Calculated properties

Task: estimate the ωB97M-V//r2SCAN+rVV10 result for the reaction O-Hf(NEtMe)3* + AcOH → O-Hf(NEtMe)2(OAc)* + HNEtMe (co-reactant's ligand exchange; following O-H* + Hf(NEtMe)4 → O-Hf(NEtMe)3* + HNEtMe; the grafted Hf is bonded to one O and one OH of the surface) on hydroxylated (101) surface of α-cristobalite SiO2, 4.9 OH nm⁻², all single silanols (in-plane supercell area 1.63 nm²) (remark: r2SCAN+rVV10 missed its lab check on barriers; a higher saddle may lie on the way; a lower path may exist; the saddle may be that of another motion).
Answer: transition-state energy relative to the adsorbed state 0.79 eV